First-principles data

compound	symmetry	functional	rms displacement along one axis at 298 K (Sr) [Å]	rms displacement along one axis at 298 K (Co) [Å]	rms displacement along one axis at 298 K (O) [Å]	rms displacement along one axis at 298 K (Cl) [Å]
Sr3Co2O4Cl2	I4/mmm	r2SCAN+U	0.083	0.076	0.089	0.105